Computed values

MgNi2O4 (I41/amd); r2SCAN+U; shear modulus μ: 64 GPa; E: 171 GPa
LiSr2IrO6 (I4/m); r²SCAN (remark: the magnetic order is undecided); net magnetization: 0.20 μB per atom
InZr3S6 (P-31m); r²SCAN; formation enthalpy: -1.60 eV atom⁻¹
(10-10) Re3B4 surface (P-3m1); r²SCAN; vacuum work function: 4.89 eV